Computed values

With r2SCAN, we obtain for Cd$_{3}$Be$_{2}$O$_{5}$ in Cmc2$_{1}$ a crystal density of 6.31 g/cm3, a formation energy with respect to competing phases of 100 meV/atom and a cohesive energy (E$_{coh}$) of 4.35 eV atom⁻¹.

Calculations on ScPt$_{2}$Ga in Fm$\bar{3}$m with r2SCAN yield a crystal density of 13.02 g/cm3, a cohesive energy (E$_{coh}$) of 5.57 eV atom⁻¹ and a density of states at the Fermi level of 0.412 per eV per atom.

Calculations on Nb$_{2}$Ni$_{3}$P$_{4}$ in P2$_{1}$/m with r2SCAN+rVV10 yield a crystal density of 6.49 g/cm3, a formation energy with respect to competing phases of 48 meV/atom, a cohesive energy (E$_{coh}$) of 5.47 eV atom⁻¹ and a density of states at the Fermi level of 0.52 per eV per atom.

With r2SCAN, we obtain for KCo3Ru4O12 in P-1 a crystal density of 5.45 g/cm3 and a cohesive energy (E$_{coh}$) of 4.89 eV atom⁻¹.

Calculations on Y$_{2}$BeSi$_{3}$ in P6/mmm with r2SCAN yield a crystal density of 4.16 g/cm3, a formation energy with respect to competing phases of 14 meV/atom, a cohesive energy (E$_{coh}$) of 5.05 eV atom⁻¹ and a density of states at the Fermi level of 0.24 per eV per atom.

Calculations on LaVP$_{2}$ in Cmm2 with r2SCAN+rVV10 yield a crystal density of 5.07 g/cm3, a formation energy with respect to competing phases of 62 meV/atom, a cohesive energy (E$_{coh}$) of 5.38 eV atom⁻¹ and a density of states at the Fermi level of 0.16 per eV per atom.

In experiments on MnO2 (Pnma), the density is 4.83 g/cm³ (ramsdellite, measured specific gravity). With r2SCAN+U, we obtain for ramsdellite MnO2 in Pnma a crystal density of 4.83 g/cm3 and a formation energy with respect to competing phases of -67 meV/atom.

Calculations on Co$_{3}$RhSi$_{2}$ in P4/nmm with r2SCAN yield a crystal density of 7.96 g/cm3, a formation energy with respect to competing phases of 93 meV/atom, a cohesive energy (E$_{coh}$) of 5.18 eV atom⁻¹ and a density of states at the Fermi level of 0.51 per eV per atom.

Calculations on YSc$_{4}$N$_{5}$ in P$\bar{1}$ with r2SCAN yield a crystal density of 4.67 g/cm3, a formation energy with respect to competing phases of 45 meV/atom and a cohesive energy (E$_{coh}$) of 6.51 eV atom⁻¹.

With r2SCAN, we obtain for Ti$_{4}$Nb$_{3}$Sn in Im$\bar{3}$m a crystal density of 6.87 g/cm3, a formation energy with respect to competing phases of 70 meV/atom, a cohesive energy (E$_{coh}$) of 5.27 eV atom⁻¹ and a density of states at the Fermi level of 1.08 per eV per atom.

Calculations on Sr3V2MoGe3 in Pmmm with r2SCAN yield a crystal density of 4.61 g/cm3, a formation energy with respect to competing phases of 268 meV/atom, a cohesive energy (E$_{coh}$) of 3.83 eV atom⁻¹ and a density of states at the Fermi level of 0.31 per eV per atom.

With r2SCAN, we obtain for Cs$_{3}$K$_{7}$BaSb$_{4}$ in R3m a crystal density of 3.41 g/cm3, a formation energy with respect to competing phases of 8 meV/atom and a cohesive energy (E$_{coh}$) of 2.00 eV atom⁻¹.

Calculations on TiV$_{5}$GaAl in Cmmm with r2SCAN yield a crystal density of 5.72 g/cm3, a formation energy with respect to competing phases of 74 meV/atom, a cohesive energy (E$_{coh}$) of 4.53 eV atom⁻¹ and a density of states at the Fermi level of 0.87 per eV per atom.

With r2SCAN, we obtain for CaZn$_{3}$S$_{4}$ in Cmc2$_{1}$ (ISPIN = 1) a crystal density of 3.66 g/cm3 and a cohesive energy (E$_{coh}$) of 3.61 eV atom⁻¹.

With r2SCAN+rVV10, we obtain for IrPtSnSiSb in P2$_{1}$ a crystal density of 11.33 g/cm3 and a formation energy with respect to competing phases of 46 meV/atom.

With r2SCAN, we obtain for SrCa$_{3}$Ni$_{2}$Ir$_{2}$O$_{12}$ in Pnn2 a crystal density of 6.51 g/cm3, a formation energy with respect to competing phases of 17 meV/atom and a cohesive energy (E$_{coh}$) of 5.21 eV atom⁻¹.